A N_As center in cubic BAs (space group F4̄3m) (defect charge -1, spin moment 1 μB, off-site N configuration, n_def = 1×10²⁰ cm⁻³, scattering by free carriers excluded) was studied in HSE06 (partly with r²SCAN force constants) + T-matrix and Boltzmann transport (remark: the same calculation in r2SCAN missed its lab check on dopants that give free carriers; leaves out scattering by the defect's spin or reorientation; from a small supercell, whose images affect the defect strongly), where its κL (300 K, defect mass perturbation only) equals 244 W/mK and its κ_lat at 300 K with the defect modeled as a pure force-constant perturbation equals 150 W/mK.

La on In's site in zinc-blende InP (space group F-43m) (neutral, 1e20 defects/cm³) was studied in r²SCAN + T-matrix and Boltzmann transport (remark: this method missed its lab check), where its κL (300 K, defect mass perturbation only) equals 54.0 W/mK and its κ_lat at 300 K with the defect modeled as a pure force-constant perturbation equals 21.1 W/mK.

Within PBEsol (partly with r²SCAN force constants) + T-matrix and Boltzmann transport, P on O's site in wurtzite ZnO (space group P63mc) (charge -1, no free-carrier scattering, 1e20 defects/cm³, averaged over directions) (remark: the same calculation in r2SCAN missed its lab check on dopants that give free carriers; the defect's scattering is probably a little low; the change in the bonds probably reaches beyond the atoms calculated) is found to have a κ_lat at 300 K with the defect modeled as a pure force-constant perturbation of 33.2 W/mK.

Within PBEsol (partly with r²SCAN force constants) + T-matrix and Boltzmann transport, Si on N's site in BN (space group F-43m) (charge +2, 3 unpaired electrons, no free-carrier scattering) (remark: the same calculation in r2SCAN missed its lab check on dopants that give free carriers; the defect's scattering is probably a little low; leaves out scattering by the defect's spin or reorientation; from a small supercell, whose images affect the defect strongly) is found to have a phononic thermal conductivity at 300 K with 1 × 10¹⁷ defects per cubic centimeter of 866 W/mK, a lattice thermal conductivity κL (300 K, 1e18 defects/cm³) of 845 W/mK, a κL at 300 K with 1 × 10¹⁹ defects/cm³ of 722 W/mK, a lattice heat conductivity for 1 × 10²⁰ defects per cubic centimetre at 300 K of 419 W/mK and a lattice thermal conductivity κL (300 K, 1e21 defects/cm³) of 171 W/mK.

Within PBEsol (partly with r²SCAN force constants) + T-matrix and Boltzmann transport, Gd on Si's site in 4H-SiC (space group P63mc) (4H polytype, quasi-cubic (k) Si site, charge -1, no free-carrier scattering, 1e20 defects/cm³) (remark: the same calculation in r2SCAN missed its lab check on dopants that give free carriers; the defect's scattering is probably a little low; from a small supercell, whose images affect the defect strongly) is found to have a phonon thermal conductivity normal to the c-axis at 300 K of 130 W/mK and a κL ∥ c at 300 K of 115 W/mK.

Within r²SCAN + T-matrix and Boltzmann transport, Ca on Ga's site in zinc-blende GaAs (space group F-43m) (charge -1, no free-carrier scattering) (remark: this method missed its lab check on dopants that give free carriers; the defect's scattering is probably a little low) is found to have a phononic thermal conductivity at 300 K with 1 × 10¹⁷ defects per cubic centimeter of 42.4 W/mK, a lattice thermal conductivity κL (300 K, 1e18 defects/cm³) of 40.9 W/mK, a κL at 300 K with 1 × 10¹⁹ defects/cm³ of 34.2 W/mK, a lattice heat conductivity for 1 × 10²⁰ defects per cubic centimetre at 300 K of 20.4 W/mK and a lattice thermal conductivity κL (300 K, 1e21 defects/cm³) of 8.12 W/mK.

Within HSE06 (partly with r²SCAN force constants) + T-matrix and Boltzmann transport, a Cu_Mg center in rock-salt MgO ([defect] = 1×10²⁰ cm⁻³, q = -1, ignoring scattering from mobile carriers) (remark: the same calculation in r2SCAN missed its lab check on dopants that give free carriers; the defect's scattering is probably a little low) is found to have a κ_lat at 300 K with the defect modeled as a pure force-constant perturbation of 45.8 W/mK.

A Li_Ge center in Ge-I (1E20 defects/cm3 of charge -3, Li shifted off its lattice site (interstitial-like, adjacent vacancy), phonon scattering by carriers not included) was studied in HSE06 (partly with r²SCAN force constants) + T-matrix and Boltzmann transport (remark: the same calculation in r2SCAN missed its lab check on dopants that give free carriers; rough, as its electronic state depends on the k-points; rough, as an atom is too loosely held to be harmonic), where its κL (300 K, defect mass perturbation only) equals 56.1 W/mK and its κ_lat at 300 K with the defect modeled as a pure force-constant perturbation equals 24.3 W/mK.

Within PBEsol (partly with r²SCAN force constants) + T-matrix and Boltzmann transport, a Znᵢ center in B3 AlAs ([defect] = 1×10²⁰ cm⁻³, q = +2, ignoring scattering from mobile carriers) (remark: the same calculation in r2SCAN missed its lab check on dopants that give free carriers; the defect's scattering is probably a little low) is found to have a lattice contribution to thermal conductivity at 300 K including boundary scattering with Lb = 20 nm of 5.72 W/mK, a lattice contribution to thermal conductivity at 300 K including boundary scattering with Lb = 100 nm of 11.3 W/mK and a lattice contribution to thermal conductivity at 300 K including boundary scattering with Lb = 1000 nm of 21.0 W/mK.

Within r²SCAN + T-matrix and Boltzmann transport, an Oᵢ center in C (space group Fd3̄m) (neutral charge state, defect density 1×10²⁰ cm⁻³) (remark: this method missed its lab check; rough, as an atom is too loosely held to be harmonic) is found to have a κL (300 K, massless defect, IFC perturbation only) of 925 W/mK.

A Cd_Al center in sapphire (Al₂O₃) (q = -1, defect density 1×10²⁰ cm⁻³, without phonon-carrier scattering, orientational average) was studied in PBEsol (partly with r²SCAN force constants) + T-matrix and Boltzmann transport (remark: the same calculation in r2SCAN missed its lab check on dopants that give free carriers; the defect's scattering is probably a little low; may not be converged in the phonon mesh), where its κ_lat at 300 K with the defect modeled as a pure force-constant perturbation equals 31.1 W/mK.

Within HSE06 (partly with r²SCAN force constants) + T-matrix and Boltzmann transport, an Y_In center in cubic In₂O₃ (C2 site of the In sublattice, no net charge) (remark: the same calculation in r2SCAN missed its lab check) is found to have a phononic thermal conductivity at 300 K with 1 × 10¹⁷ defects per cubic centimeter of 12.8 W/mK, a lattice thermal conductivity κL (300 K, 1e18 defects/cm³) of 12.8 W/mK, a κL at 300 K with 1 × 10¹⁹ defects/cm³ of 12.7 W/mK, a lattice heat conductivity for 1 × 10²⁰ defects per cubic centimetre at 300 K of 12.6 W/mK and a lattice thermal conductivity κL (300 K, 1e21 defects/cm³) of 11.6 W/mK.

Within HSE06 (partly with r²SCAN force constants) + T-matrix and Boltzmann transport, a Si_Ga center in monoclinic Ga₂O₃ (Ga_tet site, +1 charge state, n_def = 1×10²⁰ cm⁻³, scattering by free carriers not included, isotropic average) (remark: the same calculation in r2SCAN missed its lab check on dopants that give free carriers; the defect's scattering is probably a little low) is found to have a lattice contribution to thermal conductivity at 300 K including boundary scattering with Lb = 20 nm of 5.10 W/mK, a lattice contribution to thermal conductivity at 300 K including boundary scattering with Lb = 100 nm of 7.97 W/mK and a lattice contribution to thermal conductivity at 300 K including boundary scattering with Lb = 1000 nm of 12.0 W/mK.

Within PBEsol (partly with r²SCAN force constants) + T-matrix and Boltzmann transport, a Ni_Ga center in hexagonal GaN (charge q = 0, 2S = 3, direction-averaged) (remark: the same calculation in r2SCAN missed its lab check; leaves out scattering by the defect's spin or reorientation) is found to have a phononic thermal conductivity at 300 K with 1 × 10¹⁷ defects per cubic centimeter of 224 W/mK, a lattice thermal conductivity κL (300 K, 1e18 defects/cm³) of 224 W/mK, a κL at 300 K with 1 × 10¹⁹ defects/cm³ of 221 W/mK, a lattice heat conductivity for 1 × 10²⁰ defects per cubic centimetre at 300 K of 195 W/mK and a lattice thermal conductivity κL (300 K, 1e21 defects/cm³) of 120 W/mK.

Within PBEsol (partly with r²SCAN force constants) + T-matrix and Boltzmann transport, a F_Si center in Si-I (neutral defect with 1 unpaired electron, F moves off the site, effectively an interstitial with an adjacent vacancy) (remark: the same calculation in r2SCAN missed its lab check; leaves out scattering by the defect's spin or reorientation; rough, as its spin state depends on the k-points; rough, as an atom is too loosely held to be harmonic) is found to have a phononic thermal conductivity at 300 K with 1 × 10¹⁷ defects per cubic centimeter of 129 W/mK, a lattice thermal conductivity κL (300 K, 1e18 defects/cm³) of 117 W/mK, a κL at 300 K with 1 × 10¹⁹ defects/cm³ of 82.9 W/mK and a lattice heat conductivity for 1 × 10²⁰ defects per cubic centimetre at 300 K of 36.5 W/mK.

A Fe_Ge center in zinc-blende GeSi (space group F4̄3m) (ordered approximant, q = -1 defect with 1 unpaired e⁻, 1E20 defects/cc, free-carrier scattering not included) was studied in HSE06 (partly with r²SCAN force constants) + T-matrix and Boltzmann transport (remark: the same calculation in r2SCAN missed its lab check on dopants that give free carriers; leaves out scattering by the defect's spin or reorientation; rough, as its electronic state depends on the k-points; the real, disordered material conducts heat much less well), where its lattice contribution to thermal conductivity at 300 K including boundary scattering with Lb = 20 nm equals 7.97 W/mK, its lattice contribution to thermal conductivity at 300 K including boundary scattering with Lb = 100 nm equals 15.6 W/mK and its lattice contribution to thermal conductivity at 300 K including boundary scattering with Lb = 1000 nm equals 22.5 W/mK.

A Hf_Zn center in ZnInGaO₄ (space group R3m) (ordered structure, charge state +2, phonon-carrier scattering neglected, defect concentration 1×10²⁰ cm⁻³, directionally averaged) was studied in r²SCAN + T-matrix and Boltzmann transport (remark: this method missed its lab check on dopants that give free carriers; the defect's scattering is probably a little low; the real, disordered material conducts heat much less well), where its κ_lat at 300 K with the defect modeled as a pure force-constant perturbation equals 22.4 W/mK.

A Sr_Al center in wurtzite AlN (space group P6₃mc) (q = -1, defect density 1×10²⁰ cm⁻³, without phonon-carrier scattering, orientational average) was studied in PBEsol (partly with r²SCAN force constants) + T-matrix and Boltzmann transport (remark: the same calculation in r2SCAN missed its lab check on dopants that give free carriers; the defect's scattering is probably a little low), where its κ_lat at 300 K with the defect modeled as a pure force-constant perturbation equals 131 W/mK.

Fe on Hf's site in monoclinic HfO2 (space group P21/c) (charge -1, 5 unpaired electrons, no free-carrier scattering, averaged over directions) was studied in HSE06 (partly with r²SCAN force constants) + T-matrix and Boltzmann transport (remark: the same calculation in r2SCAN missed its lab check on dopants that give free carriers; the defect's scattering is probably a little low; leaves out scattering by the defect's spin or reorientation; the host's anharmonic force constants fit less well than usual), where its phononic thermal conductivity at 300 K with 1 × 10¹⁷ defects per cubic centimeter equals 13.1 W/mK, its lattice thermal conductivity κL (300 K, 1e18 defects/cm³) equals 13.0 W/mK, its κL at 300 K with 1 × 10¹⁹ defects/cm³ equals 12.9 W/mK, its lattice heat conductivity for 1 × 10²⁰ defects per cubic centimetre at 300 K equals 11.4 W/mK and its lattice thermal conductivity κL (300 K, 1e21 defects/cm³) equals 6.88 W/mK.

Sb on In's site in zinc-blende InAs (space group F-43m) (charge +2, no free-carrier scattering, 1e20 defects/cm³) was studied in PBEsol (partly with r²SCAN force constants) + T-matrix and Boltzmann transport (remark: the same calculation in r2SCAN missed its lab check on dopants that give free carriers; the defect's scattering is probably a little low; the host's gap nearly or wholly closes in this functional), where its κ_lat at 300 K with the defect modeled as a pure force-constant perturbation equals 16.4 W/mK.

An As_Al center in zinc-blende AlP (space group F4̄3m) ([defect] = 1×10²⁰ cm⁻³, q = +2, ignoring scattering from mobile carriers) was studied in HSE06 (partly with r²SCAN force constants) + T-matrix and Boltzmann transport (remark: the same calculation in r2SCAN missed its lab check on dopants that give free carriers), where its κL (300 K, defect mass perturbation only) equals 60.9 W/mK.

Within HSE06 (partly with r²SCAN force constants) + T-matrix and Boltzmann transport, a W_Ga center in zinc-blende GaP (space group F4̄3m) (defect charge +1, spin moment 2 μB, concentration 1·10²⁰ cm⁻³, neglecting scattering by free electrons and holes) (remark: the same calculation in r2SCAN missed its lab check on dopants that give free carriers; leaves out scattering by the defect's spin or reorientation; from a small supercell, whose images affect the defect strongly) is found to have a κL (300 K, defect mass perturbation only) of 39.0 W/mK.

Within r²SCAN + T-matrix and Boltzmann transport, a H_Sb center in zinc-blende GaSb (1E20 defects/cm3 of charge -2, H shifted off its lattice site (interstitial-like, adjacent vacancy), phonon scattering by carriers not included) (remark: this method missed its lab check on dopants that give free carriers; the defect's scattering is probably a little low; rough, as an atom is too loosely held to be harmonic) is found to have a lattice contribution to thermal conductivity at 300 K including boundary scattering with Lb = 20 nm of 2.59 W/mK, a lattice contribution to thermal conductivity at 300 K including boundary scattering with Lb = 100 nm of 3.90 W/mK and a lattice contribution to thermal conductivity at 300 K including boundary scattering with Lb = 1000 nm of 5.59 W/mK.

A P_Ge center in tetragonal GeO₂ (q = +1, defect density 1×10²⁰ cm⁻³, without phonon-carrier scattering, orientational average) was studied in HSE06 (partly with r²SCAN force constants) + T-matrix and Boltzmann transport (remark: the same calculation in r2SCAN missed its lab check on dopants that give free carriers; the defect's scattering is probably a little low), where its lattice contribution to thermal conductivity at 300 K including boundary scattering with Lb = 20 nm equals 13.7 W/mK, its lattice contribution to thermal conductivity at 300 K including boundary scattering with Lb = 100 nm equals 24.1 W/mK and its lattice contribution to thermal conductivity at 300 K including boundary scattering with Lb = 1000 nm equals 37.0 W/mK.